First-principles data

V2O3 [R-3m] (+0.8% biaxial strain in the (0001) plane) was studied in GGA-PBE, where its electronic density of states near the Fermi level (within about 0.2 eV) equals 0.420 states/eV per atom.
Within WC, ordered In0.25Ga0.75As0.25Sb0.75 [R3m] (remark: doubtful) is found to have an electronic density of states near the Fermi level (within about 0.2 eV) of 0.036 states/eV per atom.
Within GGA-PBEsol, a 2D form of titanium vanadium sulfide TiVS4 is found to have an electronic density of states near the Fermi level (within about 0.2 eV) of 0.550 states/eV per atom and an electron spin polarization in an energy window around EF of 8.89 %.
the lead calcium niobium oxide PbCaNb2O6 [P4/mmm] was studied in optB86b-vdW, where its electronic density of states near the Fermi level (within about 0.2 eV) equals 0.308 states/eV per atom.